Formula	Symmetry	Case	Method	Remark	Surface energy [J/m²]
L12 Ni3Mn	Pm-3m	(111) surface plane, 8.2 Å slab	revPBE	doubtful: it includes the strain energy of another functional's geometry	1.82